Calculated properties

| Compound | Case | Functional | B-O distance (bond to the leaving group) [Å] |
|---|---|---|---|
| the intermediate in the aqueous cleavage of the B-O bond of B(OH)F-OSi(OH)3 (a cluster model of borosilicate glass) by F⁻ | 3 further explicit waters, etchant at 1 mol/L, associative path; at this point: adduct | B3LYP-D4/C-PCM | 1.436 |